Calculated properties

Ta4SnC2P (P-6m2)
functional: PET-MAD-S 1.6 (machine-learned potential)
bulk modulus B: 166 GPa

Cd2OS (Cm), neutral O vacancy (site 1 of 2), 32-atom cell
functional: r2SCAN
calculated maximum bandgap in the neighbourhood of the Fermi energy: 1.437 eV
calculated energy gap between occupied and unoccupied states: 1.437 eV

Cu<sub>4</sub>AuPd<sub>2</sub> (Cmcm, #63)
functional: r2SCAN
D(E) averaged from about 0.4 eV below to about 0.4 eV above E<sub>F</sub>: 0.302 states/eV per atom

Y2MnPt3Si4 (P-4m2), Ni substituting for Mn, 1 in 4
functional: r2SCAN
remark: doubtful: the cells may be in different spin or electronic states, so their differences needn't come from the stated change
energy of substitution: -3.15 eV

TiHf<sub>3</sub>S<sub>7</sub>Se (Cm, #8), neutral vacant S site (VS) (site 6 of 7), 36-atom cell, μ<sub>i</sub> = μ<sub>i</sub>(pure element)
functional: r2SCAN+rVV10
remark: doubtful: it includes the strain energy of another functional's geometry
ΔE<sub>f</sub>: 3.46 eV

AlNi<sub>6</sub>Mo (P4/mmm, #123), neutral vacant Mo site (VMo), 32-atom simulation cell
functional: PBEsol
D(E) averaged from about 0.4 eV below to about 0.4 eV above E<sub>F</sub>: 0.782 states/eV per atom

Al<sub>2</sub>Fe<sub>3</sub>W<sub>2</sub> (R3m, #160), Mn incorporated on the Fe sublattice (MnFe) (site 1 of 3), site fraction 1/12
functional: PBEsol
remark: doubtful
net spin magnetic moment per cell: 0.146 μB
maximum local spin moment: 0.050 μB

IrNi<sub>3</sub>La<sub>2</sub>Ge<sub>4</sub> (Cmm2, #35), In incorporated on the Ge sublattice (InGe) (next to 2 Ir and 2 Ni), site fraction 1/12
functional: BEEF-vdW
D(E) averaged from about 0.4 eV below to about 0.4 eV above E<sub>F</sub>: 0.698 states/eV per atom

In<sub>4</sub>Co (Pm-3m, #221)
functional: HSE06
formation enthalpy: 0.15 eV per atom

Ga<sub>2</sub>ZnPdSr (I-4m2, #119)
functional: r2SCAN+D3(BJ)
cell volume per atom: 19.8 Å³ per atom

SnZrBa<sub>2</sub>O<sub>6</sub> (Fm-3m, #225), P incorporated on the O sublattice (PO), site fraction 1/24
functional: WC
net spin magnetic moment per cell: 1 μB
maximum local spin moment: 0.521 μB

CuRh<sub>2</sub>Mo (I4/mmm, #139), (100)-oriented surface, 7.7 Å slab
functional: r2SCAN
D(E) averaged from about 0.2 eV below to about 0.2 eV above E<sub>F</sub>: 1.071 states/eV per atom

Mg<sub>6</sub>GeO<sub>8</sub> (Fm-3m, #225)
functional: PBEsol
G<sub>H</sub>: 106.4 GPa
VRH-averaged elastic modulus E: 256.4 GPa
C<sub>11</sub>: 262.0 GPa
C<sub>12</sub>: 86.70 GPa
C<sub>44</sub>: 121.1 GPa
isotropic Poisson ratio (VRH): 0.205

Zn<sub>5</sub>Cd<sub>3</sub>Te<sub>8</sub> (Pmm2, #25), Bi incorporated on the Te sublattice (BiTe) (site 5 of 6), site fraction 1/16
functional: PBEsol
calculated energy gap between occupied and unoccupied states: 0.000 eV

SnVW<sub>2</sub>S<sub>8</sub> (Imm2, #44)
functional: r2SCAN
net spin moment: 0.10 μB per atom

Bi<sub>2</sub>Zn<sub>2</sub>Ba (I4/mmm, #139), (100)-oriented surface, 7.5 Å slab
functional: PBEsol
surface energy σ: 0.47 J/m2